Pd2CuZn [C2/m, No. 12] was studied in r2SCAN meta-GGA, where its lowest zone-center optical phonon frequency (negative if imaginary) equals 116.9 cm^-1. Within EAM (force field), Ti2MoNi [P4/mmm, No. 123] is found to have a lowest zone-center optical phonon frequency (negative if imaginary) of 151.4 cm^-1. Within r2SCAN meta-GGA, TiRu2AgAl2 [Cmmm, No. 65] is found to have a lowest zone-center optical phonon frequency (negative if imaginary) of 123.8 cm^-1. Zr3TaC2N2 [R-3m] (-1.5% biaxial strain in the (0001) plane) was studied in PET-OMat-S (machine-learned potential), where its lowest zone-center optical phonon frequency (negative if imaginary) equals 108.3 cm^-1. Within GGA-PBEsol, CdMgPt2Al [I-4m2, No. 119] is found to have a lowest zone-center optical phonon frequency (negative if imaginary) of 71.26 cm^-1. Within GGA-PBEsol, ordered Si0.1Ge0.9 [I-4m2, No. 119] is found to have a lowest zone-center optical phonon frequency (negative if imaginary) of 61.06 cm^-1. Within r2SCAN meta-GGA, Zr2N2O [I4/mmm, No. 139] is found to have a lowest zone-center optical phonon frequency (negative if imaginary) of 168.2 cm^-1, an isotropic average of the lattice thermal conductivity tensor at 300 K of 24.85 W/m-K, a κ_L perpendicular to c at 300 K of 28.90 W/m-K, a κ_ph ∥ c at 300 K of 16.75 W/m-K and an orientation-averaged phonon thermal conductivity at 300 K for isotopically pure material of 25.24 W/m-K. Within PET-MAD-S 1.6 (machine-learned potential), BaMgAsBr [P4/nmm, No. 129] is found to have a lowest zone-center optical phonon frequency (negative if imaginary) of 42.01 cm^-1. V3NbRu2 [P4/mmm, No. 123] was studied in GGA-PBEsol, where its lowest zone-center optical phonon frequency (negative if imaginary) equals 80.58 cm^-1, its phonon contribution to the basal-plane electrical resistivity at 300 K equals 40.36 μΩ cm, its phonon resistivity ρ_ph parallel to c at T = 300 K equals 56.30 μΩ cm, its total EPC strength λ equals 0.919 and its electronic mean free path ℓ at 300 K equals 3.101 nm. Within GGA-PBEsol, NbNi2 [Immm, No. 71] (+3.6% biaxial strain in the (001) plane, other dimensions held) is found to have a lowest zone-center optical phonon frequency (negative if imaginary) of 145.2 cm^-1. Ir3Au [R-3m, No. 166] (+2% biaxial strain in the (0001) plane, other dimensions held) was studied in GGA-PBEsol, where its lowest zone-center optical phonon frequency (negative if imaginary) equals 59.10 cm^-1. GeAs2Te4 [R-3m, No. 166] (+2.4% biaxial strain in the (0001) plane) was studied in r2SCAN+rVV10, where its lowest zone-center optical phonon frequency (negative if imaginary) equals -87.54 cm^-1. Within r2SCAN meta-GGA, Ba4AuZn [P4/mmm] is found to have a lowest zone-center optical phonon frequency (negative if imaginary) of 18.33 cm^-1. Within GFN1-xTB (tight binding), In4NAs3 [P3m1, No. 156] (at 6 GPa) is found to have a lowest zone-center optical phonon frequency (negative if imaginary) of -40.11 cm^-1. Within GGA-PBEsol, Ba2LaTaO6 [I4/m] is found to have a lowest zone-center optical phonon frequency (negative if imaginary) of -51.77 cm^-1. TaPd2 [Cmcm, No. 63] (+1.6% biaxial strain in the (001) plane, other dimensions held) was studied in r2SCAN meta-GGA, where its lowest zone-center optical phonon frequency (negative if imaginary) equals 16.46 cm^-1.